Calculated properties

According to rev-vdW-DF2, SiH₃(NiPr₂) adsorbed on Ru(0001)-(2×2)-O with 0.25 ML O in hcp hollows (non-dissociative adsorption, θ = 0.99 nm⁻²) (remark: at best metastable, as a reacted form is lower in r2SCAN+rVV10) has a length of the shortest adsorbate-to-surface H-Ru bond of 1.75 Å.